DFT results

compound & symmetry & system & method & remark & result \\
\hline
luzonite Ga$_{0.75}$Al$_{0.25}$As & - & C at an interstitial site, ordered alloy, under the most favorable growth conditions for the defect, Δμ_C = 0 eV relative to the elemental phase & r2SCAN with HSE06 band edges & a lower state may be missing; not checked against measurements & E$_{form}$ at the VBM (q = +2) 4.39 eV; E$_{form}$ at the VBM (q = +1) 4.23 eV; E$_{form}$ at the VBM (q = 0) 4.59 eV; E$_{form}$ at the VBM (q = -1) 5.61 eV; E$_{form}$ at the VBM (q = -2) 7.36 eV; formation energy (E$_F$ = E$_g$/2) 4.59 eV \\
cubic gallium phosphide & - & K on the Ga site, chemical potentials referenced to the elemental phases & hybrid DFT (HSE06) & not converged with the cell's size; not checked against measurements & E$_{form}$ at the VBM (q = 0) 4.50 eV \\
ordered ZnSe$_{0.25}$S$_{0.75}$ & P$\bar{4}$3m & Pt on the Zn site, chemically ordered alloy, growth conditions giving the lowest formation energy, Δμ(Pt) = -0.2 eV, Δμ(Zn) = -1.07 eV with respect to elemental Pt and Zn & r2SCAN with HSE06 band edges & not checked against measurements & E$_{form}$ at the VBM (q = +2) 1.42 eV; E$_{form}$ at the VBM (q = +1) 1.40 eV; E$_{form}$ at the VBM (q = 0) 2.22 eV; E$_{form}$ at the VBM (q = -1) 4.00 eV; E$_{form}$ at the VBM (q = -2) 6.61 eV; formation energy (E$_F$ = E$_g$/2) 2.22 eV \\
Bi$_3$SbTe$_6$ & R$\bar{3}$m & As on the Te site, ordered alloy, 6c site, 3 Bi neighbours at a mean 3.07 Å, most favourable growth conditions, Δμ_As = 0 eV and Δμ_Te = -0.2 eV relative to the elements & r2SCAN+rVV10 with HSE06 band edges & not checked against measurements & E$_{form}$ at the VBM (q = +1) 1.19 eV; E$_{form}$ at the VBM (q = -1) 0.84 eV; formation energy (E$_F$ = E$_g$/2) 0.49 eV \\
InAlP2 & P-4m2 & interstitial Ru, with the pure elements as reservoirs & hybrid DFT (HSE06) & a lower state may be missing; a hybrid suits this metal reservoir poorly; not checked against measurements & E$_{form}$ at the VBM (q = -2) 6.25 eV \\
HfZrO4 & P-1 & W on Hf's site, an ordered alloy, in the growth that favours it most, with chemical potentials relative to the elements of 0 eV for W and -5.11 eV for Hf & r2SCAN with HSE06 band edges & not checked against measurements & E$_{form}$ at the VBM (q = -4) 21.35 eV \\
rhombohedral molybdenum disulfide & - & Bi on the S site, site 3a, first shell 3 × Mo at 2.40 Å on average, in the dopant's best-case growth limit, with Bi at 0 eV and S at -1.49 eV versus their elemental reference phases & r2SCAN+rVV10 with HSE06 band edges & not converged with the cell's size; not checked against measurements & E$_{form}$ at the VBM (q = +1) 1.38 eV; E$_{form}$ at the VBM (q = 0) 1.24 eV; E$_{form}$ at the VBM (q = -1) 1.46 eV; formation energy (E$_F$ = E$_g$/2) 0.74 eV \\
rhombohedral barium titanate & R3m & W at an interstitial site, under the most favourable growth conditions for the dopant, Δμ_W = 0 eV relative to the elemental phase & r2SCAN with HSE06 band edges & a lower state may be missing; an unsure finite-size correction; the guest may have taken a host atom's site; not checked against measurements & E$_{form}$ at the VBM (q = +6) -10.46 eV; E$_{form}$ at the VBM (q = +5) -8.33 eV; formation energy (E$_F$ = E$_g$/2) 1.42 eV \\
hexagonal lanthanum oxide & - & Co at an interstitial site, under the most favourable growth conditions for the dopant, Δμ_Co = 0 eV relative to the elemental phase & r2SCAN with HSE06 band edges & a lower state may be missing; not checked against measurements & E$_{form}$ at the VBM (q = +3) -3.54 eV; E$_{form}$ at the VBM (q = +2) -2.36 eV; E$_{form}$ at the VBM (q = +1) -0.15 eV; E$_{form}$ at the VBM (q = 0) 3.81 eV; E$_{form}$ at the VBM (q = -1) 7.63 eV; E$_{form}$ at the VBM (q = -2) 12.56 eV \\
zirconium silicate (ZrSiO$_4$) & I4$_1$/amd & Ge on the Zr site, at the chemical-potential limit giving the lowest formation energy, Δμ(Ge) = -3.25 eV, Δμ(Zr) = -9.29 eV (elemental references) & r2SCAN with HSE06 band edges & not checked against measurements & E$_{form}$ at the VBM (q = +2) 1.91 eV; E$_{form}$ at the VBM (q = 0) 2.90 eV; E$_{form}$ at the VBM (q = -1) 6.86 eV; E$_{form}$ at the VBM (q = -2) 10.64 eV; formation energy (E$_F$ = E$_g$/2) 2.90 eV \\
ordered GeSe$_{0.25}$S$_{0.75}$ & P$\bar{1}$ & Cd on the Ge site, an ordered alloy, on the 2i site with 3 S neighbours at a mean 2.44 Å, with chemical potentials relative to the elements of 0 eV for Cd and 0 eV for Ge & r2SCAN+rVV10 with HSE06 band edges & not checked against measurements & E$_{form}$ at the VBM (q = 0) -0.45 eV; formation energy (E$_F$ = E$_g$/2) -0.45 eV \\
ordered GeSe$_{0.75}$S$_{0.25}$ & P$\bar{1}$ & W at an interstitial site, ordered alloy, chemical potentials referenced to the elemental phases & hybrid DFT (HSE06) & a lower state may be missing; a hybrid suits this metal reservoir poorly; not checked against measurements & E$_{form}$ at the VBM (q = 0) 3.19 eV; E$_{form}$ at the VBM (q = -2) 5.35 eV; E$_{form}$ at the VBM (q = -3) 6.80 eV \\
rhombohedral bismuth telluride & R$\bar{3}$m & vanadium on the Bi site, at the chemical-potential limit giving the lowest formation energy, Δμ(V) = -0.91 eV, Δμ(Bi) = -0.11 eV (elemental references) & r2SCAN+rVV10 with HSE06 band edges & the defect may not keep this charge in a larger cell; not checked against measurements & E$_{form}$ at the VBM (q = +1) 0.88 eV \\
ordered Ga$_{0.875}$Al$_{0.125}$As & F$\bar{4}$3m & Cr on the Al site, chemically ordered alloy, growth conditions giving the lowest formation energy, Δμ(Cr) = -0.75 eV, Δμ(Al) = -1.21 eV with respect to elemental Cr and Al & r2SCAN with HSE06 band edges & not checked against measurements & E$_{form}$ at the VBM (q = +1) 1.10 eV; E$_{form}$ at the VBM (q = 0) 1.43 eV; E$_{form}$ at the VBM (q = -1) 2.31 eV; E$_{form}$ at the VBM (q = -2) 3.84 eV; formation energy (E$_F$ = E$_g$/2) 1.43 eV \\
ordered AlSb$_{0.125}$As$_{0.875}$ & F$\bar{4}$3m & K on the Al site, site 16e of an ordered alloy, 4 As neighbours, ⟨d⟩ = 2.48 Å, most favourable growth regime, elemental-referenced chemical potentials of -1.19 eV (K) and -0.47 eV (Al) & r2SCAN with HSE06 band edges & not converged with the cell's size; not checked against measurements & E$_{form}$ at the VBM (q = 0) 4.32 eV; E$_{form}$ at the VBM (q = -2) 5.96 eV \\
ferroelectric lithium tantalate & R3c & Pd at an interstitial site, under the most favourable growth conditions for the dopant, Δμ_Pd = 0 eV relative to the elemental phase & r2SCAN with HSE06 band edges & a lower state may be missing; an unsure finite-size correction; the guest may have taken a host atom's site; not checked against measurements & E$_{form}$ at the VBM (q = +4) -7.82 eV \\
ordered Ga$_{0.5}$Al$_{0.5}$Sb & P$\bar{4}$m2 & Fe on the Al site, chemically ordered alloy, growth conditions giving the lowest formation energy, Δμ(Fe) = -0.1 eV, Δμ(Al) = -0.48 eV with respect to elemental Fe and Al & r2SCAN+rVV10 with HSE06 band edges & the defect may not keep this charge in a larger cell; not checked against measurements & E$_{form}$ at the VBM (q = +1) 1.57 eV \\
GaAl3P4 & P-43m & C on Ga's site, an ordered alloy, in the growth that favours it most, with chemical potentials relative to the elements of 0 eV for C and -1.05 eV for Ga & r2SCAN with HSE06 band edges & not checked against measurements & E$_{form}$ at the VBM (q = +1) 2.43 eV; E$_{form}$ at the VBM (q = 0) 4.05 eV; E$_{form}$ at the VBM (q = -1) 5.83 eV; formation energy (E$_F$ = E$_g$/2) 3.58 eV \\
α-AlF3 & R-3c & interstitial Cr, in the growth that favours it most, with chemical potentials relative to the elements of 0 eV for Cr & r2SCAN with HSE06 band edges & a lower state may be missing; not checked against measurements & E$_{form}$ at the VBM (q = -2) 26.55 eV \\
ordered In$_{0.25}$Al$_{0.75}$P & P$\bar{4}$3m & Ba on the In site, chemically ordered alloy, growth conditions giving the lowest formation energy, Δμ(Ba) = -2.41 eV, Δμ(In) = -0.45 eV with respect to elemental Ba and In & r2SCAN with HSE06 band edges & not converged with the cell's size; not checked against measurements & E$_{form}$ at the VBM (q = +1) 3.15 eV; E$_{form}$ at the VBM (q = 0) 3.81 eV; E$_{form}$ at the VBM (q = -1) 4.93 eV; formation energy (E$_F$ = E$_g$/2) 3.73 eV \\
zinc-blende cadmium sulfide & - & Ni at an interstitial site, under the most favourable growth conditions for the dopant, Δμ_Ni = 0 eV relative to the elemental phase & r2SCAN with HSE06 band edges & a lower state may be missing; an unsure finite-size correction; not checked against measurements & E$_{form}$ at the VBM (q = +3) -0.28 eV \\
alpha-molybdenum trioxide & - & Se on the O site, 4c Wyckoff site, 1-fold coordinated by molybdenum at 1.67 Å on average, optimal growth conditions for incorporation, selenium and oxygen chemical potentials of 0 and -1.59 eV relative to the pure elements & r2SCAN+rVV10 with HSE06 band edges & the defect may not keep this charge in a larger cell; not checked against measurements & E$_{form}$ at the VBM (q = -1) 5.11 eV \\
lead zirconate (PbZrO$_3$) & Pbam & N on the O site, 4f site, 2 Zr at ⟨d⟩ = 2.05 Å, most favourable chemical-potential limit: Δμ(N) = -1.03 eV, Δμ(O) = -2.49 eV & r2SCAN with HSE06 band edges & not checked against measurements & E$_{form}$ at the VBM (q = +4) -0.53 eV; E$_{form}$ at the VBM (q = +3) 0.55 eV; E$_{form}$ at the VBM (q = +2) 1.45 eV; E$_{form}$ at the VBM (q = 0) 3.88 eV; E$_{form}$ at the VBM (q = -1) 4.83 eV; formation energy (E$_F$ = E$_g$/2) 2.91 eV \\
MgZn7Se8 & F-43m & Ta on Mg's site, an ordered alloy, in the growth that favours it most, with chemical potentials relative to the elements of -0.07 eV for Ta and -1.49 eV for Mg & r2SCAN with HSE06 band edges & not checked against measurements & E$_{form}$ at the VBM (q = +2) -0.42 eV; E$_{form}$ at the VBM (q = +1) 0.58 eV; formation energy (E$_F$ = E$_g$/2) 1.83 eV \\
MgZnSe2 & P-4m2 & Ti on Zn's site, an ordered alloy, in the growth that favours it most, with chemical potentials relative to the elements of -1.02 eV for Ti and -0.01 eV for Zn & r2SCAN+rVV10 with HSE06 band edges & not checked against measurements & E$_{form}$ at the VBM (q = +2) -1.59 eV; E$_{form}$ at the VBM (q = +1) -0.73 eV; E$_{form}$ at the VBM (q = 0) 1.13 eV; E$_{form}$ at the VBM (q = -1) 4.89 eV; formation energy (E$_F$ = E$_g$/2) 0.74 eV \\
1T-hafnium disulfide & P$\bar{3}$m1 & I on the S site, at the chemical-potential limit giving the lowest formation energy, Δμ(I) = -1.06 eV, Δμ(S) = -1.85 eV (elemental references) & r2SCAN+rVV10 with HSE06 band edges + a hydrogenic model with r2SCAN's band mass & not converged with the cell's size; not checked against measurements & E$_{form}$ at the VBM (q = 0) 0.78 eV \\